Computed values

Calculations on the etch step CH3Cl(g) → CH3 (on 1 O) + Cl (on 1 Al), with the surface's O-Al and O-Al formed, and O-Al parted (CH3Cl breaking its C-Cl bond) on amorphous Al₂O₃ with no adsorbates or capping groups (in-plane cell area of 1.11 nm²) with r²SCAN+rVV10 (remark: one patch of a glass that a learned potential made) yield a HOMO level of the slab before the etch step (E_vac = 0) of -7.20 eV, a slab conduction band minimum (CBM) including surface states, relative to vacuum, before reaction of -2.90 eV and a change in outward dipole moment per cell from the initial surface to the transition state of 0.32 e Å.